DFT results

crystal  method  remark  result
interstitial S inside the layer in free-standing monolayer 2H-MoS2  r²SCAN+rVV10  the same atoms are lower as another defect; not checked against measurements  q = 0 formation energy w.r.t. α-S 6.34 eV; E_form of the neutral defect, Mo-rich 7.72 eV; E_form of the neutral defect, S-rich 6.34 eV
(NH)_S in free-standing monolayer 2H-WS₂  r²SCAN+rVV10  not checked against measurements  formation energy when neutral (from N2 gas, H2 gas and α-S) -0.08 eV
Mo adsorbed on free-standing single-layer 2H-WSe₂  r²SCAN+rVV10  the same atoms are lower as another defect; not checked against measurements  defect formation energy in the neutral charge state, with the Mo chemical potential set by bcc Mo 5.26 eV